DFT results

Ta on the Al site at the coincidence interface between RuAl(110) and O-terminated α-quartz SiO2(0001) (one solute atom per 1.26 nm², matched at 10:6 surface cells, rotated by 0°, SiO2 strained by 1.1% and -1%) was studied in r2SCAN (remark: not checked against measurements; an idealized interface, with no sites tried inside the SiO2; the partner has distorted; may not be fully relaxed; the host has moments that may be an artifact; the interface was relaxed in a higher electronic state), where its segregation energy at the most stable site, relative to a substitutional site in bulk RuAl (negative = favorable segregation) equals 0.49 eV.